Calculated properties

Within r²SCAN+U+rVV10 shifted to the HSE06 gap, CsGeVI6 in C2 is found to have a long-wavelength limit of the optical refractive index n∞ of 2.44, an electronic part of the relative permittivity (εel) of 5.97, an index of refraction at 589 nm of 2.36, a static electronic birefringence of 0.436, a birefringence Δn at 589 nm of 0.061 and a threshold energy for direct absorption of 1 per micrometer of 0.66 eV. Within r²SCAN+rVV10 shifted to the HSE06 gap, Rb2KTl3Cl6 (rubidium potassium thallium chloride) in C2/m is found to have a long-wavelength limit of the optical refractive index n∞ of 1.79, an electronic part of the relative permittivity (εel) of 3.22, an index of refraction at 589 nm of 1.84, a static electronic birefringence of 0.001, a birefringence Δn at 589 nm of 0.001 and a constringence of 27. EuHfS3 in Pnma was studied in r²SCAN shifted to the HSE06 gap, where its long-wavelength limit of the optical refractive index n∞ equals 3.08, its electronic part of the relative permittivity (εel) equals 9.46, its index of refraction at 589 nm equals 2.38, its static electronic birefringence equals 0.155, its birefringence Δn at 589 nm equals 0.270 and its threshold energy for direct absorption of 1 per micrometer equals 1.33 eV. Within r²SCAN shifted to the HSE06 gap + SOC, PbGeP2O8 in C2/m is found to have a long-wavelength limit of the optical refractive index n∞ of 1.79, an electronic part of the relative permittivity (εel) of 3.20, an index of refraction at 589 nm of 1.81, a static electronic birefringence of 0.050, a birefringence Δn at 589 nm of 0.052 and a constringence of 46.